DFT results

Task: estimate the r²SCAN result for La substituting for Sr in SrPdZnGa [R3m] (1 in 8).
Answer: density of states within about 0.4 eV of the Fermi level 0.426 states/eV per atom

Task: estimate the PBEsol result for TaRh [P21/m, no. 11].
Answer: density of states within about 0.4 eV of the Fermi level 0.740 states/eV per atom

Q: What does PBEsol give for TaNbMo2P4 [P3m1, no. 156]?
A: The density of states within about 0.4 eV of the Fermi level is 0.392 states/eV per atom.

Task: estimate the r²SCAN+D3(BJ)-ATM result for Zr2Ti3NbN6 [Pmm2, no. 25].
Answer: density of states within about 0.4 eV of the Fermi level 0.412 states/eV per atom